Task: estimate the r²SCAN on HSE06 geometries result for a V_N center in beta-trisilicon tetranitride [P63/m] (charge 0, spin 1/2, on the N site with 3 Si at a mean 1.73 Å, about Cs symmetry, nucleus: N with 3 Si at 1.73 to 1.76 Å, 4.25 Å from the atom with the most spin, mean of 2 alike).
Answer: ¹⁴N nuclear quadrupole coupling constant -2.35 MHz and ∫(ρ↑ − ρ↓) dV over the atom's Voronoi cell 0.021 electrons